At the AM05 level, Pb3SnMg2As4 (Pm) (remark: doubtful: it includes the strain energy of another functional's geometry) shows a ΔH_mix relative to MgSn2As2 (R-3m) and MgPb2As2 (R-3m) of 3.455 meV atom⁻¹.
According to OFR2, PbSnMgAs2 (Cm) (remark: doubtful: it includes the strain energy of another functional's geometry) has a ΔH_mix relative to MgSn2As2 (R-3m) and MgPb2As2 (R-3m) of 4.322 meV atom⁻¹.